La6InSn2 (10-10) surface (P-62m, no. 189), thickness t = 7.5 Å by LDA → work function φ 2.92 eV
PdGeS3 (C2/m, no. 12), platinum at the palladium position, x_Pt = 16.7% by HISS+SOC → calculated largest spacing between adjacent energy levels near the Fermi level 2.745 eV, calculated highest occupied to lowest unoccupied eigenvalue gap 2.745 eV
Sn2GeBr6 (P-31m) by r2SCAN+rVV10 → m_h* (harmonic average over directions) 0.713 m0, Hill-averaged shear modulus G_H 7.62 GPa, VRH Young's modulus 19.94 GPa, C11 36.20 GPa, C12 13.96 GPa, C13 10.55 GPa
Al4GaN3As2 (P1, no. 1) by r2SCAN → average electron effective mass 0.32 m0